When In5GaP3As3 (Pm) is calculated with DFT-r2SCAN, the lattice constant a is 7.274 Å, the lattice constant b is 4.188 Å and the lattice constant c is 10.28 Å.

We ran DFT-PBEsol on Sn substituting for Sb (site 2 of 4) in Fe3ZnSb8 (P2/m) (sublattice concentration 1/16) and found that its lattice constant a is 5.790 Å, its lattice constant b is 3.272 Å, its lattice constant c is 13.06 Å, its mean distance from the doped site to its 3 nearest neighbours is 2.594 Å and its change in volume per atom is -0.018 %.

We ran DFT-r2SCAN on MnNi3 (P6_3/mmc) and found that its lattice constant a is 5.041 Å and its lattice constant c is 4.091 Å.

When Au substituting for Zn (10-fold site) in ZrCu2Zn10 (P-1) (sublattice concentration 1/20) is calculated with DFT-r2SCAN, the lattice constant a is 4.995 Å, the lattice constant b is 6.587 Å, the lattice constant c is 6.620 Å, the mean distance from the doped site to its 10 nearest neighbours is 2.631 Å and the change in volume per atom is 1.546 %.

We ran DFT-r2SCAN on Ba2CuH6 (I4/mmm) and found that its lattice constant a is 4.023 Å, its lattice constant c is 14.86 Å, its density is 4.754 g/cm³, its mean distance to the nearest neighbour is 2.119 Å and its mean distance from Cu to its 2 nearest neighbours is 1.562 Å.

When In substituting for Cd (next to 3 S and 1 Te) in Cd2Zn4S3Te3 (P3m1) (sublattice concentration 1/8) is calculated with DFT-r2SCAN, the lattice constant a is 4.180 Å, the lattice constant c is 20.70 Å, the mean distance from the doped site to its 4 nearest neighbours is 2.674 Å and the change in volume per atom is 0.711 %.

When Te substituting for S (site 2 of 2) in a sheet of ZrS2I2 (1 in 12) is calculated with DFT-HSE06, the lattice constant a is 7.381 Å, the lattice constant b is 12.52 Å, the height between the outermost atoms is 4.011 Å, the mean distance from the doped site to its nearest neighbour is 2.375 Å and the change in area per atom is 1.026 %.

We ran DFT-r2SCAN on GeSc2Te4 (I-4m2) and found that its lattice constant a is 5.908 Å, its lattice constant c is 11.72 Å, its density is 5.464 g/cm³, its mean distance to the nearest neighbour is 2.909 Å and its mean distance from Ge to its 6 nearest neighbours is 2.960 Å.